Simulation summary

At the HSE06 level, monoclinic TaNb3Co6Cu2 [Cm, No. 8] shows an electronic DOS in a window of about ±0.4 eV centered on the Fermi energy of 0.701 states/eV per atom.